Computed values

Task: estimate the r2SCAN result for D022 VPd3.
Answer: rms atomic displacement of vanadium per Cartesian direction at 298 K 0.077 Å and rms atomic displacement of palladium per Cartesian direction at 298 K 0.078 Å

Task: estimate the r2SCAN + SOC result for NbFe4Pt5 (No. 123).
Answer: magnetocrystalline anisotropy K 6.44 MJ/m³ and magnetic anisotropy ΔE 1.4 meV per magnetic atom